tetragonal Co8Fe (I4/mmm) was studied in GGA-PBEsol, where its average phonon-limited current spin polarization equals 93 %, its maximum current spin polarization in any direction (electron–phonon scattering only) equals 94 %, its magnitude of the mean spin polarization P of the phonon-limited conductivity equals 93 % and its phonon-limited resistivity along the most conductive direction at 300 K equals 2.38 uOhm cm.
Within GGA-PBEsol, cubic GaCoFe2 (F-43m) is found to have an average phonon-limited current spin polarization of 71 %, a maximum current spin polarization in any direction (electron–phonon scattering only) of 71 %, a magnitude of the mean spin polarization P of the phonon-limited conductivity of 71 % and a phonon-limited resistivity along the most conductive direction at 300 K of 9.58 uOhm cm.
orthorhombic Ir7Fe5 (Cmmm) was studied in GGA-PBEsol, where its average phonon-limited current spin polarization equals -7 %, its maximum current spin polarization in any direction (electron–phonon scattering only) equals 15 %, its magnitude of the mean spin polarization P of the phonon-limited conductivity equals 7 % and its phonon-limited resistivity along the most conductive direction at 300 K equals 24.64 uOhm cm.
tetragonal Fe5B3 (I4/mcm) was studied in GGA-PBEsol, where its average phonon-limited current spin polarization equals 22 %, its maximum current spin polarization in any direction (electron–phonon scattering only) equals 22 %, its magnitude of the mean spin polarization P of the phonon-limited conductivity equals 22 % and its phonon-limited resistivity along the most conductive direction at 300 K equals 43.82 uOhm cm.
Within GGA-PBEsol, hexagonal AlOs3Gd2 (P6_3/mmc) is found to have an average phonon-limited current spin polarization of 19 %, a maximum current spin polarization in any direction (electron–phonon scattering only) of 21 %, a magnitude of the mean spin polarization P of the phonon-limited conductivity of 19 % and a phonon-limited resistivity along the most conductive direction at 300 K of 154.24 uOhm cm.
C14 Zn2Ti (P6_3/mmc) was studied in GGA-PBEsol, where its average phonon-limited current spin polarization equals 0.00 %, its maximum current spin polarization in any direction (electron–phonon scattering only) equals 23 %, its magnitude of the mean spin polarization P of the phonon-limited conductivity equals 0.00 % and its phonon-limited resistivity along the most conductive direction at 300 K equals 43.51 uOhm cm.
MnFe5Al6 (Cmmm) was studied in GGA-PBEsol, where its average phonon-limited current spin polarization equals 19 %, its maximum current spin polarization in any direction (electron–phonon scattering only) equals 24 %, its magnitude of the mean spin polarization P of the phonon-limited conductivity equals 19 % and its phonon-limited resistivity along the most conductive direction at 300 K equals 31.63 uOhm cm.
Within GGA-PBEsol, orthorhombic Co2FeB (Pnma) is found to have an average phonon-limited current spin polarization of 87 %, a maximum current spin polarization in any direction (electron–phonon scattering only) of 91 %, a magnitude of the mean spin polarization P of the phonon-limited conductivity of 87 % and a phonon-limited resistivity along the most conductive direction at 300 K of 24.59 uOhm cm.